C4H8N2O2S (space group P-1, no. 2) / r2SCAN+D3(BJ) (remark: doubtful) / electron band mass 3.67 m_e
CaRh2O6 (calcium rhodium oxide) (space group P-31m, no. 162) / r2SCAN (remark: doubtful: the average over energy may be far from the value at the Fermi level itself, and can even change the other way) / electronic DOS in a window of about ±0.2 eV centered on the Fermi energy 0.467 states/eV per atom
TiSi (space group Pm-3m) / HSE12s / electronic DOS in a window of about ±0.2 eV centered on the Fermi energy 0.982 states/eV per atom / mean magnitude of the group velocity on the Fermi surface 3.794 10⁵ m/s
Ru-Ni compound RuNi4 (space group Immm, no. 71) / vdW-DF2 (remark: doubtful: the average over energy may be far from the value at the Fermi level itself, and can even change the other way) / electronic DOS in a window of about ±0.2 eV centered on the Fermi energy 1.865 states/eV per atom
RbCd4P2As (space group R-3m, no. 166) / r2SCAN+rVV10 / calculated min. direct gap 0.229 eV
Ta-Ni compound TaNi7 (space group Fm-3m, no. 225), uniaxial strain ε = +3% along [110] / LDA / net magnetization 0.00 μB per atom
Cs2NiBrCl5 (space group I4mm, no. 107), ε_biax = +2.4% in the (001) plane, all other strains zero / rSCAN / calculated bandgap energy 0.79 eV
CuAl2PS2 (space group I-4m2, no. 119) / HSE06 / formation energy per atom -0.87 eV atom⁻¹
CaMg2S3 (calcium magnesium sulfide) (space group C2/m, no. 12) / PET-OMAD-S (machine-learned potential) / mean atomic volume 19.0 Å³ per atom
Pt-Cu-Al compound PtCu5Al4 (space group P3m1, no. 156), ε_biax = -3.6% in the (0001) plane, all other strains zero / BLYP / electronic DOS in a window of about ±0.2 eV centered on the Fermi energy 0.282 states/eV per atom
SrSn2Te3 (strontium tin telluride) (space group P-3m1, no. 164) / LDA / Θ_D (elastic) 220.0 K
Fe-Ga compound FeGa5 (space group I4/mcm, no. 140) / LDA / net magnetization 0.12 μB per atom